Calculations on spinel CuV2S4 with optB88-vdW yield a spin moment of Cu of 0.00 μB and a spin moment of V of 1.16 μB.
Calculations on Cu3CdTi4O12 (Im-3, No. 204) with B3LYP yield a spin moment of Cu of 0.70 μB.